formula  space group  system  functional  E_vac − EF [eV]
NbPt3  Pmmn  (100) surface, 6.8 Å film  HSE06 hybrid DFT  5.10